formula & space group & functional & lattice constant a [Å] & lattice constant c [Å] & experimental value \\
\hline
C14 Os$_2$Y & - & vdW-DF-cx & 5.270 & 8.799 & a = 5.307, c = 8.786 Å (MgZn2 type (C14)) \\
tetragonal BaTiO3 & P4mm & DFT (PBEsol) & 3.956 & 4.044 & a = 3.994 Å (perovskite) \\